Computed values

Formula, Space group, Theory, Volume [Å³ per atom]
F6FrOs, R-3, HSE, 20.7
AuInNiSn, P3m1, SCAN, 19.1
AuInLaZn2, F222, HSE, 21.8
CoMo3Rh2, P-6m2, mBEEF, 13.8
CdIn3Mg2Sc6, C2/m, PET-OMat-S (machine-learned potential), 22.5
GaMg2Sn, I4/mmm, r²SCAN+D3(BJ), 20.5
BaCa4La2Ni2Sr, I4/mmm, GGA-PBEsol, 34.9
Ag2BaHfS2Se2, C2, rev-vdW-DF2, 26.4